First-principles data

Crystal; Symmetry; Theory; Heat of formation [eV atom⁻¹]
Au1 Ca1 Zn3; Cmcm; r2SCAN; -0.41
As1 Ba1 Ga1; C2/m; r2SCAN+rVV10; -0.95